[r2SCAN+rVV10] trigonal Ga2AlAs2Sb (P3m1, No. 156): stiffness matrix element C44 = 34.08 GPa, Poisson's ratio νH in the Hill approximation = 0.256, HV (empirical estimate) = 5.920 GPa, polycrystalline longitudinal elastic wave velocity vl = 4.917 km s⁻¹, vt (polycrystal) = 2.818 km s⁻¹, Debye temperature ΘD from the average sound velocity = 320.7 K
[MACE-MPA-0 (machine-learned potential)] cubic WSeO6 (Fm-3m, No. 225): G_VRH = 114.2 GPa, modulus of elasticity (Hill average) = 281.6 GPa, highest Γ-point phonon frequency of the simulation cell = 882.1 cm⁻¹, Poisson's ratio νH in the Hill approximation = 0.233, polycrystalline longitudinal elastic wave velocity vl = 7.523 km s⁻¹, vt (polycrystal) = 4.441 km s⁻¹
[DFT (PBEsol)] MgTe (F-43m): bulk modulus B0 = 36 GPa
[DFT (PBEsol)] spinel hafnium(IV) nitride: ρ_calc = 10.84 g/cc, mean nearest-neighbour distance = 2.099 Å, lattice parameter along the a axis = 8.984 Å, average first-shell bond length around the Hf site = 2.150 Å; vs measured: Hf3N4 (cubic (c-Hf3N4), I-43d): density 13.06 g/cm³
[PBE0] AlBN2 (Pmm2), at 3 GPa: theoretical smallest valence-to-conduction band gap at the same k-point = 4.590 eV
[PET-OMAD-S (machine-learned potential)] Mo2GaC MAX phase (P6_3/mmc, No. 194), -2.4% biaxial strain in the (0001) plane: cell volume per atom = 12.8 Å3/atom
[DFT (PBEsol)] monoclinic ZrTi2FeNi2 (P2_1/m, No. 11): DOS within ~0.4 eV of EF = 0.762 states/eV per atom
[DFT-LDA] hexagonal Mo3Ir3Ge2Si (P-6, No. 174): DOS within ~0.2 eV of EF = 0.897 states/eV per atom